Calculated properties

Formula & Symmetry & experiment & Method & Result \\
\hline
RhNi$_2$P & I-4 & - & r2SCAN meta-GGA & theoretical density 8.88 g/cc; decomposition energy (negative if stable) 112 meV/atom; energy of cohesion 4.96 eV atom⁻¹; density of states at the Fermi energy 0.70 per eV per atom \\
GdAlO3 perovskite & Pnma & density = 7.44 g/cm³ (perovskite, from unit-cell volume) & r2SCAN meta-GGA & theoretical density 7.44 g/cc; decomposition energy (negative if stable) -19 meV/atom; energy of cohesion 6.81 eV atom⁻¹ \\
MnNiF$_6$ & R-3 & - & r2SCAN+U & theoretical density 4.12 g/cc; decomposition energy (negative if stable) -75 meV/atom \\
Al$_5$Ba$_3$ & P6$_3$/mmc & - & r2SCAN meta-GGA & theoretical density 3.87 g/cc; decomposition energy (negative if stable) 4 meV/atom; energy of cohesion 3.30 eV atom⁻¹; density of states at the Fermi energy 0.42 per eV per atom \\